Calculated properties

At the r2SCAN meta-GGA level, Li substituting for Pt in L12 Pt3Ag (Pm-3m) (1 in 24) (remark: doubtful) shows a substitution energy of -0.96 eV.

According to r2SCAN+rVV10, Zr substituting for Fe in ε-FeSi (P213) (1 in 32) (remark: doubtful: it includes the strain energy of another functional's geometry) has a substitution energy of 0.96 eV.

At the r2SCAN meta-GGA level, Al substituting for Co in ScCo2ZnGe2 (P-3m1) (1 in 12) shows a substitution energy of 0.85 eV.

According to SevenNet-l3i5 (machine-learned potential), Si_P (site 5 of 5) in Al6P5Sb (#156) (1 in 15) has a substitution energy of 1.94 eV.

At the GGA-PBEsol level, Cr_Sn in Cu3Au-type Ni3Sn (1 in 8) shows a substitution energy of 1.22 eV.

At the HSE06 hybrid DFT level, W_Zr in magnesium zirconium arsenide MgZr2As2 (#127) (1 in 12) shows a substitution energy of 3.63 eV.

According to r2SCAN meta-GGA, Cu substituting for Ir in Ca3Ir4Si4 (I-42m) (1 in 12) has a substitution energy of 1.36 eV.

At the BEEF-vdW level, In substituting for Hg (site 1 of 3) in CdHgTe2 (Pm) (1 in 6) (remark: doubtful) shows a substitution energy of -0.30 eV.

At the r2SCAN+D3(BJ)-ATM level, Te_Cd in wurtzite CdS (#186) (1 in 24) shows a substitution energy of 3.44 eV.

According to SevenNet-0 (machine-learned potential), Bi_Ta in Ta2Pt3S2Se8 (#2) (1 in 4) (remark: doubtful: it includes the strain energy of another functional's geometry) has a substitution energy of 1.47 eV.

At the PET-MAD-S 1.6 (machine-learned potential) level, Sr substituting for La in LaCuHf2N4 (Cmcm) (1 in 6) shows a substitution energy of 1.21 eV.

At the r2SCAN meta-GGA level, Pt substituting for Al in MgAl2O4 (I41/amd) (1 in 8) shows a substitution energy of 8.45 eV.